Simulation summary

At the DFT (PBEsol) level, Mo substituting for Ti in L12 TiIr3 (Pm-3m) (1 in 8) shows a N(E) within ~0.4 eV of EF of 0.645 states/eV per atom. At the HISS level, Hg substituting for Ga in InGaS2 (I4/mcm) (1 in 8) shows a N(E) within ~0.4 eV of EF of 0.164 states/eV per atom. According to N12-SX, GaPRb (C2/m) has a computed band gap of 1.07 eV. At the r2SCAN-L level, KRuS3 (R-3m) shows a cell volume per atom of 22.8 Å³/atom.